We ran HSE06-D3(BJ)//r2SCAN+rVV10 on the reaction Hf* + 2 Ga(CH3)3(g) → [2 Ga in Hf's place, with 2 CH3 adsorbed]* + Hf(CH3)4(g) at a top Hf atom (originally bonded to 5 O) on bare amorphous HfO2 (1.19 nm² cell) (remark: not checked against measurements; one patch of a glass that a learned potential made; the new atom lies far from the old one's site) and found that its reaction energy for the conversion step is 1.75 eV. When the reaction Zn* + HfCl4(g) → [1 Hf in Zn's place, with 2 Cl adsorbed]* + ZnCl2(g) at a top Zn atom (originally bonded to 3 O) on bare wurtzite ZnO(10-10) (1.34 nm² cell) is calculated with r2SCAN+rVV10 (remark: not checked against measurements), the reaction energy for the conversion step is -2.80 eV.